Computed values

LDA predicts that the (11-20) surface of L11 PtCu (R-3m) (9.5 Å film) has a calculated bandgap energy of 0.00 eV.